Calculated properties

* •Ge≡Ge3 defect near the SiO$_{2}$/Ge(001) interface, 0.7 Å into the Ge from interface 1, total charge 0, reaction: Ge• + HF → Ge-F + H: HISS + transition-state theory with a kT/h prefactor (remark: one path at one site in one model; the released atom ends up bonded, not free; an end point may not be fully relaxed; not checked against measurements) log10 of the ZPE-corrected forward rate constant in s⁻¹ at 125 °C -9.9, log10 of the ZPE-corrected forward rate constant in s⁻¹ at 400 °C -0.4, log10 k$_{r}$ (s⁻¹, ZPE-corrected, T = 125 °C) -3.0, log10 k$_{r}$ (s⁻¹, ZPE-corrected, T = 400 °C) 3.7
* titanium disilicide (TiSi$_{2}$) (space group Fddd), off-stoichiometric, +0.2 at.% Ti, cell setting with c > b > a: PBEsol + transition-state theory with r2SCAN vibrations (remark: the same calculation in r2SCAN missed its lab check on diffusion in compounds; leaves out a mechanism that could be faster; a lower path may exist) E$_{a}$(D$_{f}$.u., ∥ c, 300 °C) for net transport of whole formula units, non-tracer 3.41 eV, base-10 logarithm of the formula-unit diffusion coefficient for net, non-tracer transport parallel to c, in cm²/s, at 100 °C -47.0, base-10 logarithm of the formula-unit diffusion coefficient for net, non-tracer transport parallel to c, in cm²/s, at 300 °C -31.0, base-10 logarithm of the formula-unit diffusion coefficient for net, non-tracer transport parallel to c, in cm²/s, at 400 °C -26.6
* Si4O5N2 on Si(001), N atom (bonded to 3 Si at 1.73 to 1.77 Å; 4.1 Å into the amorphous Si4O5N2 from the interface) in a stack: PBEsol ΔSCF on HSE06 geometries (remark: atoms' shifts narrowly missed their lab check; one small model of the interface) N 1s binding energy shift relative to the average inside the amorphous Si$_{4}$O$_{5}$N$_{2}$ 0.30 eV, initial-state ΔBE(N 1s) vs. mean line in the a-Si$_{4}$O$_{5}$N$_{2}$ interior 0.43 eV, core-hole screening contribution to the N 1s shift with respect to the average line in the interior of the amorphous Si$_{4}$O$_{5}$N$_{2}$ -0.13 eV
* Al in place of Hf at the 180° domain wall on (110) in polar orthorhombic (Pca21) Hf0.5Zr0.5O2, with the tetragonal pattern reversed and the polar layers in register, cations ordered in planes that alternate along c, charge -1, defect at (0, 0, 0) of the non-polar parent's cell, one defect per 74 Å² of wall, wall moving with oxygen crossing the cation plane: r2SCAN on r2SCAN+rVV10 geometries (remark: not checked against measurements; depends on the cell's width; uncorrected for its images' field, which can attract the wall) migration barrier for the domain-wall step through the defect, easier direction 0.284 eV, migration barrier for the domain-wall step through the defect, harder direction 0.458 eV, overall barrier to wall passage through the defect, lower-barrier direction 0.437 eV, overall activation energy for the domain wall to cross the defect, harder direction 0.458 eV
* NH$_{2}$ adsorbate on Rh(111) precovered with acetylacetonate (acac) at an areal density of 1.3 nm⁻², 1.57 nm² cell, acac: acetylacetonate: rev-vdW-DF2 (remark: this method missed its lab check on clean surfaces) ΔE$_{f}$ [NH$_{3}$(g)/H$_{2}$(g) reference] -0.51 eV
* gaseous SnMe4, name: tetramethyltin: B2GP-PLYP-D3(BJ)//ωB97X-D3(BJ) (remark: not checked against measurements) VIE 9.57 eV, adiabatic ionisation energy 8.56 eV
* initially bare TiN(100) after substitution of 8.4 N per nm², each by 3 F, removal of one surface atom as TiF(g), 0.71 nm² surface cell: r2SCAN+rVV10 (remark: not checked against measurements; a rebuilt layer, which a real surface needn't reach; an upper bound) energy of removal at the most favourable site found, using surface ligands where any are needed 5.14 eV
* cubic diamond (carbon), Cl$_\text{C}$, q = +2, 1 unpaired spin: HSE06 (partly with r2SCAN force constants) + T-matrix (remark: not checked against measurements; leaves out scattering by the defect's spin or reorientation; from a small supercell, whose images affect the defect strongly; the force constants are rough) resonant frequency of phonon–defect scattering 7.6 THz